Simulation summary

YP [Fm-3m] | rev-vdW-DF2 | B_0 90 GPa
Hg₇S₄Se₃ [R3m, no. 160] | Stillinger-Weber (force field) | B_0 61 GPa
GeSi2 [I-4m2] | MACE-MPA-0 (machine-learned potential) | B_0 78 GPa
ordered GaP₀.₈As₀.₂ [I4̄, no. 82] | PET-OMat-S+D3(BJ) (machine-learned potential) | B_0 78 GPa